Al7P6Sb (#8)
functional: HSE06
theoretical direct band gap: 1.212 eV

CSe2 (P42/mnm), +1.5% shear strain between [110] and [001]
functional: HSEsol
theoretical direct band gap: 3.210 eV

ScGe2SbTe5 (#156), external pressure of 2 GPa
functional: GW (G0W0 from HSE06)
remark: doubtful
theoretical direct band gap: 0.491 eV

ScInSe2O8 (#164)
functional: HSE06
theoretical direct band gap: 4.235 eV
median of the optical transition energies: 9.048 eV